crystal  case  theory  remark  electronic energy of the reactant complex relative to the separated reactants [kJ/mol]  electronic energy of the first transition state relative to the separated reactants (Si-F forms) [kJ/mol]  electronic energy of the first intermediate relative to the separated reactants (adduct) [kJ/mol]  electronic energy of the second transition state relative to the separated reactants (H transfer) [kJ/mol]  electronic energy of the second intermediate relative to the separated reactants (adduct) [kJ/mol]  electronic energy of the third intermediate relative to the separated reactants (adduct) [kJ/mol]
NH4⁺-assisted Si–O cleavage by aqueous HF2⁻ in the Si(OSiH3)2(OH)-OH model of SiO2  3 further explicit waters, etchant at 1 mol/L, its parts already together, associative path  ωB97M-V/SMD//B3LYP-D4  this method missed its lab check  -50.8  -25.7  -41.2  -7.0  -46.1  -51.6